DFT results

crystal & system & theory & remark & result \\
\hline
the aqueous cleavage of the Sb-O bond of Sb(OH)2-OSb(OH)2 (a cluster model of the native oxide of a III-V compound of Sb) by HF with H3O⁺ & 3 further explicit waters, etchant at 1 mol/L, its parts already together, associative path & LC-ωPBE-D3(BJ)/SMD//B3LYP-D4 & this method missed its lab check; no saddle was found, so a constrained structure stands in for it & ΔG_TS1 referenced to the separate reactants (Sb–F bond making and H transfer, T = 25 °C) 19.7 kJ/mol; TS3 free energy vs. free reactants (Sb-O bond rupture, 25 °C) -4.0 kJ/mol \\
the aqueous oxidation of the Si-Si bond of Si(SiH3)2F-SiH3 (a cluster model of silicon) by peracetic acid & 3 further explicit waters, etchant at 1 mol/L, multistep oxidation & ωB97M-V/C-PCM//B3LYP-D4 & this method missed its lab check; in ωB97M-V/SMD it lies below a neighboring minimum, so is no barrier from that side & G(TS1) − ΣG(isolated reactants) at 25 °C (Si–O bond formation and 2 H transfers) 58.3 kJ/mol \\
aqueous oxidation of the Si-Si bond of SiH2(OH)-SiH2CH3 (a cluster model of carbon-doped silicon) by peracetic acid & explicit solvation by 3 extra waters, 1 molar etchant, oxidation in more than one elementary step & ωB97M-V/SMD//B3LYP-D4 & this method missed its lab check; in ωB97M-V/SMD it lies below a neighboring minimum, so is no barrier from that side & G(TS1) − ΣG(isolated reactants) at 25 °C (Si–O bond formation and 2 H transfers) 71.1 kJ/mol; G(TS2, 2 H transfers) − G(separated reactants) at 25 °C 71.0 kJ/mol \\
the aqueous cleavage of the In-O bond of In(OH)2(H2O)-OSn(OH)3 (a cluster model of an oxide of In, Ga, Zn or Sn, such as IGZO or ITO) by H3PO4 & 3 further explicit waters, etchant at 1 mol/L, a path on which the metal first binds the new group & ωB97M-V/C-PCM//B3LYP-D4 & this method missed its lab check; in ωB97M-V/SMD it lies below a neighboring minimum, so is no barrier from that side; includes the metal's uptake of water; the metal may hold too few waters; forms with a further bridge, which can be much lower, were left out & free energy of the In–O bond-forming transition state TS1 relative to the isolated reactants at 25 °C -75.1 kJ/mol \\
Ge-H bond cleavage in GeH(SiH₃)F-H (SiGe cluster model) by aqueous OH⁻ & 3 additional explicit H₂O, etchant at 1 mol L⁻¹, associative reaction path & LC-ωPBE-D3(BJ)/SMD//B3LYP-D4 & this method missed its lab check; no saddle was found, so a constrained structure stands in for it & free energy of the Ge–O bond-forming transition state TS1 relative to the isolated reactants at 25 °C 41.3 kJ/mol \\
breaking of the Si-N bond by NH₂O⁻(aq) in SiN_x modeled as the cluster Si(NHSiH₃)₂F-NHSiH₃ & 3 additional explicit H₂O, etchant at 1 mol L⁻¹, associative reaction path & r2SCAN-D4/SMD//B3LYP-D4 & this method missed its lab check; the vibrations don't confirm a saddle & free energy of the Si–O bond-forming transition state TS1 relative to the isolated reactants at 25 °C 22.4 kJ/mol \\
Ge-H bond oxidation by H₂O₂ in water (SiGe cluster model Ge(SiH₃)F₂-H) & explicit solvation by 3 extra waters, 1 molar etchant, oxidation in more than one elementary step & LC-ωPBE-D3(BJ)/SMD//B3LYP-D4 & this method missed its lab check; in ωB97M-V/SMD it lies below a neighboring minimum, so is no barrier from that side & ΔG_TS1 referenced to the separate reactants (Ge–O bond making and H transfer, T = 25 °C) 41.9 kJ/mol \\
scission of the Si–Si bond in the Si native oxide model cluster SiH(OSiH₃)₂-SiH₃ by aqueous OH⁻ & 3 additional explicit H₂O, etchant at 1 mol L⁻¹, associative reaction path & PBE0-D3(BJ)/SMD//B3LYP-D4 & this method missed its lab check; in ωB97M-V/SMD it lies below a neighboring minimum, so is no barrier from that side & ΔG_TS1 referenced to the separate reactants (Si–O bond making and H transfer, T = 25 °C) 40.1 kJ/mol; Gibbs energy ΔG of transition state 3 (hydrogen transfer step) with respect to infinitely separated reactants at 25 °C -13.1 kJ/mol \\
the aqueous oxidation of the Si-Ge bond of SiH2(OH)-Ge(SiH3)3 (a cluster model of SiGe) by H2O2 & 3 further explicit waters, etchant at 1 mol/L, multistep oxidation & ωB97M-V/SMD//B3LYP-D4 & this method missed its lab check; in ωB97M-V/SMD it lies below a neighboring minimum, so is no barrier from that side & ΔG_TS1 referenced to the separate reactants (Si–O bond making and H transfer, T = 25 °C) 70.1 kJ/mol; G(TS2, 2 H transfers) − G(separated reactants) at 25 °C 69.9 kJ/mol \\
aqueous oxidation of the Si-As bond of SiH2(OH)-AsH2 (a cluster model of arsenic-doped silicon) by H2O2 & explicit solvation by 3 extra waters, 1 molar etchant, oxidation in more than one elementary step & PBE0-D3(BJ)/SMD//B3LYP-D4 & this method missed its lab check; in ωB97M-V/SMD it lies below a neighboring minimum, so is no barrier from that side & ΔG_TS1 referenced to the separate reactants (Si–O bond making and H transfer, T = 25 °C) 61.6 kJ/mol \\
aqueous-phase reaction in which the HO₂⁻ anion oxidizes the Si-H bond of a Si(SiH₃)F₂-H cluster used to model silicon & explicit solvation by 3 extra waters, 1 molar etchant, oxidation in more than one elementary step & r2SCAN-D4/SMD//B3LYP-D4 & this method missed its lab check; no saddle was found, so a constrained structure stands in for it & free energy of the Si–O bond-forming transition state TS1 relative to the isolated reactants at 25 °C 16.7 kJ/mol \\
Mo–O bond cleavage in MoO₂(OH)-OMoO₂OH (MoO₃ cluster model) by acetic acid in aqueous solution & 3 added explicit waters, c(etchant) = 1 mol/L, via initial addition of the new group to the metal & PBE0-D3(BJ)/SMD//B3LYP-D4 & this method missed its lab check; in ωB97M-V/SMD it lies below a neighboring minimum, so is no barrier from that side; includes the metal's uptake of water; the metal may hold too few waters; forms with a further bridge, which can be much lower, were left out & ΔG_TS1 referenced to the separate reactants (Mo–O bond making and H transfer, T = 25 °C) 3.9 kJ/mol; ΔG_TS4 relative to the sum of the isolated reactants (Mo-O scission, T = 25 °C) 27.5 kJ/mol \\
aqueous cleavage of the Si-N bond of SiF3-N(SiH3)2 (a cluster model of silicon nitride) by HO2⁻ (keeping its O-O bond) & 3 additional explicit H₂O, etchant at 1 mol L⁻¹, associative reaction path & ωB97M-V/SMD//B3LYP-D4 & this method missed its lab check; no saddle was found, so a constrained structure stands in for it; in ωB97M-V/SMD it lies below a neighboring minimum, so is no barrier from that side & free energy of the Si–O bond-forming transition state TS1 relative to the isolated reactants at 25 °C 18.4 kJ/mol \\
aqueous-phase Si–F cleavage through H₃PO₄ attack on a Si(SiH₃)₃–F cluster representing silicon after halogen etching & 3 additional explicit H₂O, etchant at 1 mol L⁻¹, associative reaction path & r2SCAN-D4/SMD//B3LYP-D4 & this method missed its lab check; in ωB97M-V/SMD it lies below a neighboring minimum, so is no barrier from that side & ΔG_TS1 referenced to the separate reactants (Si–O bond making and H transfer, T = 25 °C) 43.3 kJ/mol \\
the aqueous cleavage of the Si-O bond of Si(CH3)-O at a corner of the cage Si4O6, whose other corners bear H (a cluster model of a low-k organosilicate) by H3PO4 & 3 further explicit waters, etchant at 1 mol/L, associative path & ωB97M-V/C-PCM//B3LYP-D4 & this method missed its lab check; in ωB97M-V/SMD it lies below a neighboring minimum, so is no barrier from that side & ΔG_TS1 referenced to the separate reactants (Si–O bond making and H transfer, T = 25 °C) 60.6 kJ/mol \\
the aqueous cleavage of the Si-Cl bond of Si(SiH3)3-Cl (a cluster model of silicon after a halogen's etch) by water (helped by HF) & 3 further explicit waters, etchant at 1 mol/L, associative path & DLPNO-CCSD(T)/CBS//B3LYP-D4 plus ωB97M-V/SMD solvation & this method missed its lab check; the vibrations don't confirm a saddle & free energy of the Si–O bond-forming transition state TS1 relative to the isolated reactants at 25 °C 43.4 kJ/mol \\
aqueous oxidation of the Si-Si bond of SiH2-SiH2 in the ring SiH2(SiH2)3 (a cluster model of amorphous silicon) by peracetic acid & explicit solvation by 3 extra waters, 1 molar etchant, oxidation in more than one elementary step & LC-ωPBE-D3(BJ)/SMD//B3LYP-D4 & this method missed its lab check; in ωB97M-V/SMD it lies below a neighboring minimum, so is no barrier from that side & G(TS1) − ΣG(isolated reactants) at 25 °C (Si–O bond formation and 2 H transfers) 81.9 kJ/mol \\
the aqueous cleavage of the Si-O bond of Si(OSiH3)3-OSiH3 (a cluster model of SiO2) by H3PO4 & 3 further explicit waters, etchant at 1 mol/L, associative path & ωB97M-V/SMD//B3LYP-D4 & this method missed its lab check; in ωB97M-V/SMD it lies below a neighboring minimum, so is no barrier from that side & free energy of the Si–O bond-forming transition state TS1 relative to the isolated reactants at 25 °C 62.7 kJ/mol; TS3 free energy vs. free reactants (Si-O bond rupture, 25 °C) 76.1 kJ/mol \\
oxidative attack of Br₂ on the Ge–Te bond of the GeH₂(OH)–TeGeH₃ cluster model of GeTe in water & explicit solvation by 3 extra waters, 1 molar etchant, oxidation in more than one elementary step & ωB97M-V/C-PCM//B3LYP-D4 & this method missed its lab check; in ωB97M-V/SMD it lies below a neighboring minimum, so is no barrier from that side & free energy of the Te–Br bond-forming transition state TS1 relative to the isolated reactants at 25 °C 35.2 kJ/mol \\
the aqueous cleavage of the Si-Ge bond of Si(OSiH3)(GeH3)2-GeH3 (a cluster model of SiGe under its native oxide) by OH⁻ & 3 further explicit waters, etchant at 1 mol/L, associative path & LC-ωPBE-D3(BJ)/SMD//B3LYP-D4 & this method missed its lab check; in ωB97M-V/SMD it lies below a neighboring minimum, so is no barrier from that side & ΔG_TS1 referenced to the separate reactants (Si–O bond making and H transfer, T = 25 °C) 38.4 kJ/mol \\
NH₃-assisted Ge-Si hydrolysis step in aqueous etching of SiGe (modeled by the Ge(SiH₃)(OH)₂-SiH₃ cluster) & 3 additional explicit H₂O, etchant at 1 mol L⁻¹, associative reaction path & ωB97M-V/SMD//B3LYP-D4 & this method missed its lab check; in ωB97M-V/SMD it lies below a neighboring minimum, so is no barrier from that side & ΔG_TS1 referenced to the separate reactants (Ge–O bond making and H transfer, T = 25 °C) 49.0 kJ/mol \\
Si–O bond cleavage in SiF₃-OSi(CH₃)₃ (silylated oxide or low-k film cluster model) by HF₂⁻ in aqueous solution & 3 additional explicit H₂O, etchant at 1 mol L⁻¹, associative reaction path & PBE0-D3(BJ)/SMD//B3LYP-D4 & this method missed its lab check; no saddle was found, so a constrained structure stands in for it & free energy of the Si–F bond-forming transition state TS1 relative to the isolated reactants at 25 °C 34.1 kJ/mol \\
aqueous cleavage of the Si-Si bond of SiF-Si across the dimer of a nine-atom cage cut from Si(100) and capped with H (a cluster model of silicon) by F⁻ & 3 additional explicit H₂O, etchant at 1 mol L⁻¹, associative reaction path & r2SCAN-D4/SMD//B3LYP-D4 & this method missed its lab check; in ωB97M-V/SMD it lies below a neighboring minimum, so is no barrier from that side & free energy of the Si–F bond-forming transition state TS1 relative to the isolated reactants at 25 °C 24.7 kJ/mol \\
aqueous cleavage of the Hf-O bond of Hf(OH)3-OAl(OH)2(H2O) (a cluster model of doped or mixed HfO2) by H3PO4 & 3 added explicit waters, c(etchant) = 1 mol/L, via initial addition of the new group to the metal & LC-ωPBE-D3(BJ)/SMD//B3LYP-D4 & this method missed its lab check; no saddle was found, so a constrained structure stands in for it; in ωB97M-V/SMD it lies below a neighboring minimum, so is no barrier from that side; includes the metal's uptake of water; the metal may hold too few waters; forms with a further bridge, which can be much lower, were left out & free energy of the Hf–O bond-forming transition state TS1 relative to the isolated reactants at 25 °C -45.9 kJ/mol \\
Ge–Si bond cleavage in GeH(GeH₃)(SiH₃)-SiH₃ (a cluster model of SiGe) by F⁻ in aqueous solution & direct reaction in 1 M etchant without forming an adduct, 3 extra explicit solvent waters & ωB97M-V/SMD//B3LYP-D4 & this method missed its lab check; no saddle was found, so a constrained structure stands in for it & Gibbs free energy change from the isolated reactants to the first transition state, where the germanium–fluorine bond forms and the germanium–silicon bond breaks, at 25 °C 168.3 kJ/mol; ΔG(separated reactants → transition state 2) for forming the Ge–O bond at 25 °C 173.4 kJ/mol \\
the aqueous cleavage of the Ge-H bond of Ge(SiH3)F2-H (a cluster model of SiGe) by OH⁻ & 3 further explicit waters, etchant at 1 mol/L, associative path & PBE0-D3(BJ)/SMD//B3LYP-D4 & this method missed its lab check; no saddle was found, so a constrained structure stands in for it & ΔG_TS1 referenced to the separate reactants (Ge–O bond making and H transfer, T = 25 °C) 34.8 kJ/mol; ΔG‡(TS2) with respect to the separated reactants for Ge–H bond scission at 25 °C 79.3 kJ/mol \\
Ge-H bond oxidation by H₂O₂ in water (SiGe cluster model GeH(SiH₃)F-H) & explicit solvation by 3 extra waters, 1 molar etchant, oxidation in more than one elementary step & LC-ωPBE-D3(BJ)/SMD//B3LYP-D4 & this method missed its lab check; in ωB97M-V/SMD it lies below a neighboring minimum, so is no barrier from that side & G(TS1) − ΣG(isolated reactants) at 25 °C (Ge–O bond formation and 2 H transfers) 61.8 kJ/mol \\
the aqueous cleavage of the Ge-Si bond of GeH(SiH3)F-SiH3 (a cluster model of SiGe) by OH⁻ & 3 further explicit waters, etchant at 1 mol/L, associative path & PBE0-D3(BJ)/SMD//B3LYP-D4 & this method missed its lab check; in ωB97M-V/SMD it lies below a neighboring minimum, so is no barrier from that side & G(TS1) − ΣG(isolated reactants) at 25 °C (Ge–O bond formation and 2 H transfers) 33.6 kJ/mol \\
the aqueous cleavage of the Si-O bond of Si(OSiH3)F2-OSiH3 (a cluster model of SiO2) by H2O2 (keeping its O-O bond) & 3 further explicit waters, etchant at 1 mol/L, associative path & PBE0-D3(BJ)/SMD//B3LYP-D4 & this method missed its lab check; in ωB97M-V/SMD it lies below a neighboring minimum, so is no barrier from that side & ΔG_TS1 referenced to the separate reactants (Si–O bond making and H transfer, T = 25 °C) 52.3 kJ/mol \\
Si–O bond cleavage in Si(OH)₂F-OSiH₃ (SiO₂ cluster model) by acetic acid in aqueous solution & 3 additional explicit H₂O, etchant at 1 mol L⁻¹, associative reaction path & LC-ωPBE-D3(BJ)/SMD//B3LYP-D4 & this method missed its lab check; in ωB97M-V/SMD it lies below a neighboring minimum, so is no barrier from that side & G(TS1) − ΣG(isolated reactants) at 25 °C (Si–O bond formation and 2 H transfers) 39.9 kJ/mol; free energy of the hydrogen-transfer transition state TS2 with respect to the isolated reactants at 25 °C 65.7 kJ/mol \\
Si–Si scission by HF(aq) in SiH₃-SiH₃ (Si cluster model) & 3 additional explicit H₂O, etchant at 1 mol L⁻¹, associative reaction path & r2SCAN-D4/SMD//B3LYP-D4 & this method missed its lab check; in ωB97M-V/SMD it lies below a neighboring minimum, so is no barrier from that side & G(TS1) − ΣG(isolated reactants) at 25 °C (Si–F bond formation and 2 H transfers) 77.9 kJ/mol \\
oxidative attack of H₂O₂ on the Si–Si bond of Si(OH)F₂–SiH₃ (a cluster representing silicon) in water & explicit solvation by 3 extra waters, 1 molar etchant, oxidation in more than one elementary step & r2SCAN-D4/SMD//B3LYP-D4 & this method missed its lab check; in ωB97M-V/SMD it lies below a neighboring minimum, so is no barrier from that side & ΔG_TS1 referenced to the separate reactants (Si–O bond making and H transfer, T = 25 °C) 30.2 kJ/mol \\